Simulation summary

* ordered IrIn0.2Ga0.8 (P4/mmm): r2SCAN+D3(BJ) cell volume per atom 14.3 Å3/atom
* vanadium nickel ruthenium silicide (VNi3RuSi3) (I2_12_12_1): PET-OMat-S (machine-learned potential) cell volume per atom 11.9 Å3/atom